Calculated properties

| Formula | Space group | System | Method | Result |
|---|---|---|---|---|
| antifluorite dilithium oxide | - | Li_{i} defect | r2SCAN | binding energy of one added Li atom -3.53 eV; voltage for one added Li atom -3.53 V; volume that one added Li atom takes up 11.7 Å³; change of the cell's net moment with one Li atom added 1 μB |
| Ca1 Li1 Sb1 | F-43m | - | r2SCAN | calculated least direct gap 2.35 eV |
| Co2 Mn1 P1 | Fm-3m | - | r2SCAN | magnetic moment 1.50 μB per atom |
| AuTeBr7 | P-1 | - | r2SCAN+rVV10 | magnetic moment 0.00 μB per atom |
| ordered Sc0.5Al0.5N | R-3m | - | HSE06 | calculated least direct gap 3.88 eV |
| lithium zinc antimonide | F-43m | - | HSE06 | volume 21.5 Å³ per atom |
| Co3 Na2 S6 | P-31m | - | PBE | volume 17.7 Å³ per atom |
| Te12 Th7 | P-6 | - | r2SCAN+rVV10 | size of the spin polarisation at Fermi level 4 % |